DFT results

We ran r2SCAN+rVV10 on Ta₄Ni₃S₁₆ (C2/m) and found that its Fermi-level DOS including spin-orbit effects is 0.17 per eV per atom and its binding energy per atom relative to free atoms (SOC included) is 4.90 eV/atom.
When TiMnFeSb (F-43m) is calculated with r²SCAN, the Fermi-level DOS including spin-orbit effects is 0.84 per eV per atom.
We ran r²SCAN on V₂PdPt₃ (Cmmm) and found that its Fermi-level DOS including spin-orbit effects is 0.92 per eV per atom.
We ran r²SCAN on HfSb (P2₁3) and found that its Fermi-level DOS including spin-orbit effects is 0.40 per eV per atom.
When Sr₃PtI₃ (P2₁/m) is calculated with r2SCAN+rVV10, the Fermi-level DOS including spin-orbit effects is 0.35 per eV per atom.
We ran r²SCAN on Mg₅PtIn (P4/mmm) and found that its Fermi-level DOS including spin-orbit effects is 0.33 per eV per atom.
We ran r2SCAN+rVV10 on NpSn2S4 (Cmmm) and found that its Fermi-level DOS including spin-orbit effects is 0.07 per eV per atom.
We ran r2SCAN+rVV10 on Pt₂Bi₃Sb (P2₁) and found that its Fermi-level DOS including spin-orbit effects is 0.17 per eV per atom.
We ran r²SCAN on PuOsB₂ (Pnma) and found that its Fermi-level DOS including spin-orbit effects is 0.38 per eV per atom.
We ran r²SCAN on Ca₃Au₄Al₇ (C2/m) and found that its Fermi-level DOS including spin-orbit effects is 0.35 per eV per atom.
When RhIrIn4 (P4/mmm) is calculated with r²SCAN, the Fermi-level DOS including spin-orbit effects is 0.45 per eV per atom.
When Am₅V₂O₁₂ (C2/m) is calculated with r2SCAN+U, the Fermi-level DOS including spin-orbit effects is 0.59 per eV per atom.
We ran r²SCAN on Na₂ScOsO₆ (C2/m) and found that its Fermi-level DOS including spin-orbit effects is 0.28 per eV per atom and its binding energy per atom relative to free atoms (SOC included) is 5.17 eV/atom.
We ran r²SCAN on Ta₆NiAl₂ (P-62m) and found that its Fermi-level DOS including spin-orbit effects is 0.55 per eV per atom and its binding energy per atom relative to free atoms (SOC included) is 6.53 eV/atom.
When La₃CoBi (Pm) is calculated with r2SCAN+rVV10, the Fermi-level DOS including spin-orbit effects is 0.60 per eV per atom.
When LaTh₅S₆ (C2/m) is calculated with r²SCAN, the Fermi-level DOS including spin-orbit effects is 0.58 per eV per atom.
We ran r²SCAN on Ti6CoBi2 (P-62m) and found that its Fermi-level DOS including spin-orbit effects is 0.54 per eV per atom.
We ran r²SCAN on Sc₃Co₂IrSn₃ (P-62m) and found that its Fermi-level DOS including spin-orbit effects is 0.43 per eV per atom.
We ran r2SCAN+rVV10 on EuCdBi₂ (I4/mmm) and found that its Fermi-level DOS including spin-orbit effects is 0.38 per eV per atom.
When La2PtAgGe4 (Amm2) is calculated with r²SCAN, the Fermi-level DOS including spin-orbit effects is 0.33 per eV per atom.
When Mg17AuAl11 (Cm) is calculated with r²SCAN, the Fermi-level DOS including spin-orbit effects is 0.32 per eV per atom.
When ScHf (Pmmn) is calculated with r²SCAN, the Fermi-level DOS including spin-orbit effects is 1.31 per eV per atom and the binding energy per atom relative to free atoms (SOC included) is 5.00 eV/atom.
When Cu₂AuSiSe₄ (I-42m) is calculated with r²SCAN, the Fermi-level DOS including spin-orbit effects is 0.77 per eV per atom.
When AgAu (Pmma) is calculated with r²SCAN, the Fermi-level DOS including spin-orbit effects is 0.26 per eV per atom.